With r2SCAN+rVV10 + harmonic transition-state theory on rescaled r2SCAN geometries and vibrations, we obtain for B hopping between interstitial positions in tantalum (Ta) in P42/mnm (in the slowest direction, along [001]) (remark: the same calculation in r2SCAN missed its lab check on diffusivities) a log10 diffusivity (m²/s, T = 100 °C) of -21.2, a log10 diffusivity (m²/s, T = 400 °C) of -14.5, a log10 diffusivity (m²/s, T = 800 °C) of -11.4, an activation energy for diffusion from the Arrhenius slope at 400 °C of 1.11 eV and a log₁₀[D₀/(m² s⁻¹)] at 400 °C of -6.1.
With PBEsol + harmonic transition-state theory on rescaled r2SCAN geometries and vibrations, we obtain for an excess carbon atom in a-Ru80P20 (mean over cells, no tunneling) (remark: not checked against measurements; for H in metallic glasses such barriers are mostly above the measured ones; a learned potential made the glass; may be off by several orders of magnitude) a base-10 logarithm of the diffusivity in m²/s at 25 °C of -31.5, a base-10 logarithm of the diffusivity in m²/s at 100 °C of -26.5 and a base-10 logarithm of the diffusivity in m²/s at 400 °C of -17.6.
Calculations on H hopping between interstitial positions in titanium silicon carbide (Ti3SiC2) in P63/mmc (no tunneling, in the slowest direction, along [001]) with r2SCAN + harmonic transition-state theory (remark: not checked against measurements) yield a log10 diffusivity (m²/s, T = 100 °C) of -24.4, a log10 diffusivity (m²/s, T = 400 °C) of -15.9, a log10 diffusivity (m²/s, T = 800 °C) of -12.2, an activation energy for diffusion from the Arrhenius slope at 400 °C of 1.37 eV and a log₁₀[D₀/(m² s⁻¹)] at 400 °C of -5.7.
With r2SCAN+rVV10 + harmonic transition-state theory on rescaled r2SCAN geometries and vibrations, we obtain for B hopping between interstitial positions in tungsten mononitride (WN) in Pm-3m (remark: not checked against measurements; a lower path may have been missed) a log10 diffusivity (m²/s, T = 100 °C) of -80.0, a log10 diffusivity (m²/s, T = 400 °C) of -46.5, a log10 diffusivity (m²/s, T = 800 °C) of -30.9, an activation energy for diffusion from the Arrhenius slope at 400 °C of 5.57 eV and a log₁₀[D₀/(m² s⁻¹)] at 400 °C of -4.8.
Calculations on Cl hopping between interstitial positions in Ni2Al3 intermetallic in P-3m1 (in the slowest direction, along [001]) with r2SCAN+rVV10 + harmonic transition-state theory on rescaled r2SCAN geometries and vibrations (remark: not checked against measurements; the lowest interstitial has a host atom off its site, which may take a high barrier to reach; in the undisturbed crystal it would dissolve less, bind to vacancies much more strongly and perhaps move faster; the barrier for three-dimensional diffusion is at rougher settings; one hop wasn't confirmed by a DFT saddle, so a barrier may be higher; reaching this path from the most stable site may cost more) yield a log10 diffusivity (m²/s, T = 100 °C) of -50.6, a log10 diffusivity (m²/s, T = 400 °C) of -30.7, a log10 diffusivity (m²/s, T = 800 °C) of -21.5, an activation energy for diffusion from the Arrhenius slope at 400 °C of 3.31 eV and a log₁₀[D₀/(m² s⁻¹)] at 400 °C of -6.0.
With r2SCAN + harmonic transition-state theory, we obtain for an excess chlorine atom in a-Ta50C25N25 (mean over cells, no tunneling) (remark: not checked against measurements; a site's energy may be too low, if the glass itself settled; a most stable site has a host atom moved to another place, and a lower one may have been missed; mostly host atoms move at a saddle, so the prefactor is poor; the glass itself settled at a site, which makes this unsure; for H in metallic glasses such barriers are mostly above the measured ones; a learned potential made the glass; may be off by several orders of magnitude) a base-10 logarithm of the diffusivity in m²/s at 25 °C of -84.0, a base-10 logarithm of the diffusivity in m²/s at 100 °C of -68.5 and a base-10 logarithm of the diffusivity in m²/s at 400 °C of -41.1.
With r2SCAN+rVV10 + harmonic transition-state theory on rescaled r2SCAN geometries and vibrations, we obtain for Br hopping between interstitial positions in tungsten carbide (WC) in P-6m2 (at rest Br takes a site of C and pushes that atom out, in the fastest direction, within the (001) plane) (remark: not checked against measurements; the small cell strains the interstitial, raising its energy; the small cell strains the saddle, raising its energy; one saddle of the network is mostly a move of host atoms, with an assumed prefactor; a lower path may have been missed; most of the impurity would be trapped at vacancies, so a measured diffusivity would be lower) a log10 diffusivity (m²/s, T = 100 °C) of -93.8, a log10 diffusivity (m²/s, T = 400 °C) of -55.1, a log10 diffusivity (m²/s, T = 800 °C) of -37.2, an activation energy for diffusion from the Arrhenius slope at 400 °C of 6.43 eV and a log₁₀[D₀/(m² s⁻¹)] at 400 °C of -7.0.
Calculations on an excess sulfur atom in a-Ti35Si22N43 (mean over cells, no tunneling) with r2SCAN + harmonic transition-state theory (remark: not checked against measurements; a site's energy may be too low, if the glass itself settled; a most stable site has a host atom moved to another place, and a lower one may have been missed; mostly host atoms move at a saddle, so the prefactor is poor; the glass itself settled at a site, which makes this unsure; the glass itself settled at a saddle, which makes this unsure; for H in metallic glasses such barriers are mostly above the measured ones; a learned potential made the glass; may be off by several orders of magnitude) yield a base-10 logarithm of the diffusivity in m²/s at 25 °C of -66.7, a base-10 logarithm of the diffusivity in m²/s at 100 °C of -54.7 and a base-10 logarithm of the diffusivity in m²/s at 400 °C of -33.5.